1. orthorhombic Nb2W2CN3 (Cmmm): PBE (remark: doubtful: it includes the strain energy of another functional's geometry) E_form -0.36 eV/atom
2. cubic BAs (Fm-3m): r²SCAN E_form 0.92 eV/atom
3. cubic CaMn3Ni4O12 (Im-3): PBE+U E_form -1.57 eV/atom
4. tetragonal Ba2HfZrO6 (P4/mmm): PBE (remark: doubtful: it includes the strain energy of another functional's geometry) E_form -3.41 eV/atom
5. Ni3ZnO4 (Pm-3n): PBE E_form -0.86 eV/atom
6. tetragonal Li3SbO4 (I4/mmm): PBE+rVV10L (remark: doubtful: it includes the strain energy of another functional's geometry) E_form -1.87 eV/atom
7. monoclinic W2MoGeSi5 (Cm): r²SCAN (remark: doubtful: it includes the strain energy of another functional's geometry) E_form -0.28 eV/atom
8. hexagonal V2WN3 (P-62c): r²SCAN E_form -1.08 eV/atom
9. trigonal ordered In0.5Ga0.5P (P3m1): PET-MAD-S 1.6 (machine-learned potential) E_form -0.40 eV/atom
10. monoclinic Tb2Fe17C2 (C2/m): PBE E_form -0.06 eV/atom
11. hexagonal GdRe6Sn6 (P6/mmm): PBE+U E_form 0.24 eV/atom
12. rhombohedral PtRhCo2 (R-3m): MACE-MPA-0 (machine-learned potential) E_form 0.02 eV/atom
13. orthorhombic HfGe3O8 (Amm2): LDA (remark: doubtful: it includes the strain energy of another functional's geometry) E_form -2.27 eV/atom
14. MgZn2O3 (Imm2): LDA E_form -2.14 eV/atom
15. Al2TeSe (R3m): rVV10 E_form -0.52 eV/atom
16. trigonal PtPbCSn (P3m1): PBEsol (remark: doubtful: it includes the strain energy of another functional's geometry) E_form 0.62 eV/atom
17. ErS (Fm-3m): r²SCAN (remark: not the ground state; doubtful: it includes the strain energy of another functional's geometry) E_form -2.13 eV/atom
18. SrSc2SnO6 (R32): PBEsol E_form -2.77 eV/atom
19. tetragonal SrGeTi2O6 (P4mm): PBE (remark: doubtful: it includes the strain energy of another functional's geometry) E_form -2.65 eV/atom
20. orthorhombic SnMoO4F2 (Pmmm): RPBE E_form -1.70 eV/atom
21. orthorhombic As2Sb2SeSTe4 (Imm2): PET-OMat-S (machine-learned potential) E_form 0.06 eV/atom
22. monoclinic AlGa5P6 (Cm): PET-MAD-S 1.6 (machine-learned potential) E_form -0.56 eV/atom
23. monoclinic BaNi2As2 (C2/m): PBE E_form -0.64 eV/atom
24. S2MoO9 (Cmmm): MS2 (remark: doubtful: it includes the strain energy of another functional's geometry) E_form -0.70 eV/atom
25. Al4P2AsSb (P-42m): r²SCAN E_form -0.54 eV/atom
26. monoclinic Li2TaNbO6 (C2/c): PW91 (remark: doubtful: it includes the strain energy of another functional's geometry) E_form -2.70 eV/atom
27. Sc2GaAl (Cmmm): MACE-MPA-0 (machine-learned potential) E_form -0.51 eV/atom
28. monoclinic W3Ti2Si4 (C2/m): PBE (remark: doubtful: it includes the strain energy of another functional's geometry) E_form -0.17 eV/atom
29. tetragonal Pb2HfTiO6 (P4/mmm): PBE (remark: doubtful: it includes the strain energy of another functional's geometry) E_form -2.43 eV/atom
30. In2GeSiO7 (Cm): SevenNet-l3i5+D3(BJ) (machine-learned potential) E_form -2.00 eV/atom
31. rhombohedral Ca2NI (R-3m): PBEsol E_form -1.35 eV/atom
32. hexagonal Au2CuSn3 (P63/mmc): PBEsol E_form -0.18 eV/atom